When the ligand transfer F* + AlCl(CH3)2 → Cl* + AlF(CH3)2, which hands Cl to a top Zn atom (originally bonded to 5 F; already with 1 Cl in place of as many F) on ZnF2(110) (1.65 nm² cell) is calculated with r2SCAN+rVV10 (remark: other bonds change too), the net Bader charge on the reacting F atom at the saddle point is -0.86 e, the net Bader charge on the reacting Al atom at the saddle point is 2.50 e and the net Bader charge on the reacting Cl atom at the saddle point is -0.63 e.
When a shorted capacitor of wurtzite GaN (0001) between LaO-ended LaNiO3(001) electrodes (8 cation planes thick, cubic perovskite LaNiO3 strained to fit the film, single domain, at the interface that the polarization points toward) is calculated with r2SCAN+rVV10 (remark: not checked against measurements; an electrode reconstructed; an interface reacted), the interplanar distance from the film's interfacial cation layer to the nearest electrode plane is 2.52 Å, the buckling of the interfacial electrode plane is 1.32 Å, the σ<sub>Bader</sub> (electrode half next to the interface) is -2.07 e/nm², the mean Bader charge q<sub>Bader</sub> of the film's outermost N is -1.60 e and the maximum height of the film's N atoms above its outermost cation plane is -0.53 Å.
When a complex of a substitutional carbon impurity and a substitutional sulfur impurity (CGe–SGe) in Ge (N↑ − N↓ equivalent to 1 μB at q = +1 and 0 μB at q = 0) is calculated with DFT-HSE06, the mass-weighted displacement ΔQ between charge states +1 and 0 is 1.40 amu^½ Å and the maximum ionic displacement between the +1 and 0 charge states is 0.06 Å.
We ran HSE06 on r2SCAN geometries on 4H-SiC (P63mc) with a substitutional Zn concentration of 1.3×10²¹/cm³ (2.78% of C lattice sites) (charge-neutral periodic doping, hexagonal site bonded to 4 silicon atoms, cell fixed to the undoped r2SCAN lattice, dopant site symmetry 3m, no spin-orbit interaction) (remark: not checked against measurements; another form is close in energy, and other methods may prefer it) and found that its valence-band velocity renormalisation factor relative to the pristine band, unfolded, at one hole per dopant is 0.93, its retained unfolding weight (valence band, at the level for 1 hole per dopant) is 77 %, its Zn share of the valence band at the Fermi level for one hole per dopant is 0.3 % and its fraction of undoped valence-band states on the atom that the dopant replaces, at E<sub>F</sub> for one hole per dopant is 2.1 %.
We ran PBE0-D3(BJ)//ωB97X-D3(BJ) on the gas-phase conversion of SiI(CH<sub>3</sub>)<sub>3</sub> to SiI<sub>2</sub>(CH<sub>3</sub>)<sub>2</sub> via protonolysis by HI with release of CH<sub>4</sub> and found that its ΔH<sub>r</sub>(T = 298 K) is -84.3 kJ/mol.
We ran DD-PBE0 on HSE06 geometries on Al on In's site next to Mo on In's site in bixbyite In2O3 in Ia-3 (charge +1, spin 1, on the In site with 6 O at a mean 2.18 Å and the In site with 6 O at a mean 2.19 Å, about C1 symmetry, nucleus: O with 1 Mo at 2.01 Å, 1 Al at 2.15 Å and 2 In at 2.25 to 2.28 Å, 2.01 Å from the atom with the most spin) and found that its ¹⁷O Fermi contact term is 1.16 MHz, its ¹⁷O anisotropic hfi parameter (A∥ − a)/2 is -3.23 MHz and its Voronoi spin population of the atom is 0.040 electrons.
When C in place of one Al atom 5.7 Å below the Al-terminated NiAl(100) surface (C relaxes off the site) is calculated with BEEF-vdW on rescaled rev-vdW-DF2 geometries (remark: the same calculation in rev-vdW-DF2 missed its lab check on pure metals; the clean slab may be magnetic; a host atom moved far off its site; metastable, as a structure with a displaced host atom lies lower), the reaction energy for C substitution on the Al site, consuming CH<sub>4</sub>(g) and producing 2 H<sub>2</sub>(g) and Al(s) is 5.47 eV.
When diffusion of fluorine atoms along the Σ9 coincidence-site-lattice symmetric tilt boundary (114)[1-10] in fcc iridium is calculated with DFT-r2SCAN (remark: this method missed its lab check), the F_Ir–V_Ir pair migration barrier along [1-10] is 1.68 eV, the F_Ir–V_Ir pair migration barrier along [22-1] is 3.00 eV, the interstitial F migration energy along [1-10] is 0.29 eV and the interstitial F migration energy along [22-1] is 3.00 eV.